Computed values

DFT-PBEsol run on ordered InAs0.25Sb0.75 (Amm2), lattice fixed to that of Ga4AsSb3 finished: mean distance to the nearest neighbour = 2.599 Å, mean distance from the In site to its 4 nearest neighbours = 2.645 Å